Formula & Symmetry & System & Method & Remark & Mean Si–O distance (defect Si to 3 O neighbours) [angstrom] \\
\hline
monoclinic HfO2 & P21/c & Si on Hf's site next to W on Hf's site, charge +2, C1 symmetry & HSE06 at r2SCAN's lattice & - & 1.658 \\
HfZrO4 & Pc & Si on Hf's site, polar orthorhombic phase, Hf and Zr in alternate (001) planes, charge 0, C1 symmetry & PBEsol at r2SCAN's lattice & the structure may be metastable in r2SCAN & 1.640 \\